Simulation summary

- β-Si3N4(0001) with 6.0 OH and 6.0 NH per nm², carrying the product of O-H* + Mo(MeCp)(CO)2(NO) → O-Mo(CO)2(NO)* + MeCpH, reaction Mo(CO)2(NO)* + H2 → MoH(CO)2(NO)* + H* (with that H on an atom that held the fragment), 1.50 nm² supercell, gas pressure 10 Pa: transition-state theory on HSE06-D3(BJ)//r²SCAN+rVV10 (remark: not checked against measurements; the precursor's own reaction is doubtful; the slab has a lower form; with estimated vibrations) log10 of the rate constant of the reaction from the adsorbed state in s⁻¹ (250 °C) 2.9